With HSE06, we obtain for a Fe-for-Si substitution (FeSi) in zinc-blende Si$_{0.5}$Ge$_{0.5}$ (atomically ordered alloy, net charge -1, electron spin 5/2, point symmetry close to -43m) (remark: the ground state is unsure) a N↑ − N↓ summed over all Fe atoms of 3.89 electrons, a N↑ − N↓ summed over all Ge atoms of 0.65 electrons and a N↑ − N↓ summed over all Si atoms of 0.46 electrons.